| Crystal | Case | Method | Remark | Result |
|---|---|---|---|---|
| clean p(2×2)-reconstructed Ge(100) surface with asymmetric dimers | band of the C-H stretch of CH3 bonded to N (the lower in wavenumber of 2 such; one mode per cell) at the reacting site after the step Hf(NEtMe)4 → Hf(NEtMe)3* + NEtMe*, 1.3 nm² surface cell | rev-vdW-DF2 | the product may have lower forms | mean bond length ⟨r⟩ of the stretching bonds 1.114 Å |
| 4H-SiC(0001) surface with each topmost Si atom terminated by one OH group | band of the Si-O stretch of OH bonded to Si (the lower in wavenumber of 2 such; 11 modes per cell), 1.0 nm² surface cell | DFT (PBEsol) | an idealized termination | mean bond length ⟨r⟩ of the stretching bonds 1.665 Å |
| β-Si3N4(0001) with 6.0 NH2/nm² and 6.0 NH/nm² | band of the N-H stretch of weakly hydrogen-bonded NH bonded to two Si (2 modes per cell) at the reacting site before the step N-H* + SiCl4 → N-SiCl3* + HCl, 1.5 nm² surface cell | r²SCAN+rVV10 | - | mean bond length ⟨r⟩ of the stretching bonds 1.021 Å; longitudinal interatomic force constant (Cartesian IFC) of the bond 38.1 eV/Å²; d(H···N) 2.24 Å |
| (001) face of silicon (2×1 structure, rest of the surface covered with H) | band of the antisymmetric Si-C stretch of C bonded to four Si (mixed with the rock of SiH3 bonded to C; the higher in wavenumber of 2 such; 2 modes per cell) at the reacting site after the step Si2H6(g) → SiH3* + SiH3* (at the two atoms of one dimer (bare Si and bare C)), 2.4 nm² surface cell | r²SCAN+rVV10 | the product may have lower forms | mean bond length ⟨r⟩ of the stretching bonds 1.977 Å; longitudinal interatomic force constant (Cartesian IFC) of the bond 6.6 eV/Å²; participation of the named motion in the band 45 % |
| Si0.5Ge0.5(100), with OH on each dimer's Si and H on its Ge, on alternate sides of the row | band of the Ge-H stretch of GeH bonded to three Si (one mode per cell) at the reacting site before the step O-H* + SiMe3(NMe2) → O-SiMe3* + HNMe2, 1.2 nm² cell | DFT (PBEsol) | one random arrangement of the alloy | mean bond length ⟨r⟩ of the stretching bonds 1.551 Å |
| bare Al(111) | band of the C-C stretch of CH bonded to two C and Ru (the lower in wavenumber of 2 such; one mode per cell) at the reacting site after the step RuCp2 → Ru(C5H5)* + C5H5*, 1.1 nm² cell | r²SCAN+rVV10 | the product may have lower forms | mean bond length ⟨r⟩ of the stretching bonds 1.427 Å; longitudinal interatomic force constant (Cartesian IFC) of the bond 27.6 eV/Å² |
| pristine Ru(0001) | band of the C-H stretch of CH3 bonded to Si (the lower in wavenumber of 2 such; one mode per cell) at the reacting site after the step SiMe3* → SiMe2* + Me* (earlier: SiMe3(NMe2) dissociates at its bond to NMe2), 1.0 nm² surface cell | DFT (PBEsol) | the product may have lower forms | mean bond length ⟨r⟩ of the stretching bonds 1.140 Å |
| amorphous SiO2 with 4.1 OH per nm² | band of the symmetric C-H stretch of CH3 bonded to C (mixed with the symmetric C-H stretch of CH2 bonded to two C; one mode per cell) at the reacting site before the step O-H* + O-Si(nPr)Cl2* → (O)2Si(nPr)Cl* + HCl (earlier: Si(nPr)Cl3 binds at O-H and loses Cl as HCl), 1.5 nm² cell | DFT (PBEsol) | one small patch, and a learned potential made the glass | mean bond length ⟨r⟩ of the stretching bonds 1.103 Å |
| hydroxylated monoclinic HfO2(-111), with 2.3 terminal OH and 2.3 bridging OH per nm² | band of the Hf-O stretch of OH bonded to two Hf (the lower in wavenumber of 2 such; one mode per cell) at the reacting site before the step O-H* + O-HfCl3* → (O)2HfCl2* + HCl (earlier: HfCl4 binds at O-H and loses Cl as HCl), 1.3 nm² cell | DFT (PBEsol) | - | mean bond length ⟨r⟩ of the stretching bonds 2.143 Å |
| amorphous InGaZnO4 with 6.9 OH per nm² | band of the Al-O stretch of OH bonded to Al and In (one mode per cell) at the reacting site before the step O-AlCl2* + H2O → O-AlCl(OH)* + HCl (earlier: AlCl3 monomer binds at O-H and loses Cl as HCl), 1.2 nm² cell | r²SCAN+rVV10 | one small patch, and a learned potential made the glass | mean bond length ⟨r⟩ of the stretching bonds 1.786 Å; longitudinal interatomic force constant (Cartesian IFC) of the bond 13.2 eV/Å² |
| AlN(10-10) passivated with one OH group on every outermost Al and one H atom on every outermost N | band of the symmetric C-H stretch of CH3 bonded to Si (3 modes per cell) at the reacting site after the step O-H* + SiMe3(NMe2) → O-SiMe3* + HNMe2, 0.9 nm² surface cell | r²SCAN+rVV10 | the product may have lower forms | mean bond length ⟨r⟩ of the stretching bonds 1.095 Å; longitudinal interatomic force constant (Cartesian IFC) of the bond 29.8 eV/Å² |
| pristine Rh(111) | band of the symmetric Ru-C stretch of CH bonded to two C and Ru (one mode per cell) at the reacting site after the step RuCp2 → Ru(C5H5)* + C5H5*, 1.0 nm² surface cell | r²SCAN+rVV10 | the product may have lower forms | mean bond length ⟨r⟩ of the stretching bonds 2.236 Å; longitudinal interatomic force constant (Cartesian IFC) of the bond 4.2 eV/Å² |
| hydroxylated α-Al2O3(0001), with 15.3 bridging OH per nm² | band of the Al-O stretch of OH bonded to two Al and Ru (2 modes per cell) at the reacting site after the step Ru(dmbd)(CO)3 → Ru(dmbd)(CO)2* + CO (dmbd = 2,3-dimethylbutadiene), 1.4 nm² cell | r²SCAN+rVV10 | the product may have lower forms | mean bond length ⟨r⟩ of the stretching bonds 1.878 Å; longitudinal interatomic force constant (Cartesian IFC) of the bond 6.5 eV/Å²; participation of the named motion in the band 32 % |
| GaAs(110), clean surface | band of the Ga-N stretch of N bonded to two C and Ga (mixed with the skeletal bend at N bonded to two C and Ga; the higher in wavenumber of 2 such; one mode per cell) at the reacting site after the step SiMe3(NMe2) → SiMe3* + NMe2*, 1.4 nm² surface cell | rev-vdW-DF2 | the product may have lower forms | mean bond length ⟨r⟩ of the stretching bonds 1.887 Å |
| GaN(10-10), clean surface | band of the antisymmetric Ga-N stretch of N bonded to three Ga and Hf (mixed with the skeletal bend at Ga bonded to four N; the 3rd highest in wavenumber of 3 such; 3 modes per cell) at the reacting site after the step Hf(NMe2)4 → Hf(NMe2)3* + NMe2*, 1.0 nm² surface cell | rev-vdW-DF2 | the product may have lower forms | mean bond length ⟨r⟩ of the stretching bonds 2.044 Å |
| pristine Mo(110) | band of the C-C stretch of CH bonded to two C and Mo (mixed with the bend of CH bonded to two C and Mo; bend of CH bonded to two C and two Mo; the 2nd highest in wavenumber of 3 such; 2 modes per cell) at the reacting site after the step aniline → NHPh* + H* (aniline dissociates at a bond to H), 1.1 nm² surface cell | r²SCAN+rVV10 | the product may have lower forms | mean bond length ⟨r⟩ of the stretching bonds 1.445 Å; longitudinal interatomic force constant (Cartesian IFC) of the bond 24.4 eV/Å²; participation of the named motion in the band 46 % |